| crystal | space group | system | theory | remark | calculated widest gap near the Fermi level [eV] | calculated gap between filled and empty levels [eV] |
|---|---|---|---|---|---|---|
| In2Ga2Al3P7 | #160 | neutral V_In (site 1 of 2), 42 atoms per supercell | TM | doubtful: the moment doesn't fit the electron count, so bands are partly filled on this k-mesh | 0.554 | 0.000 |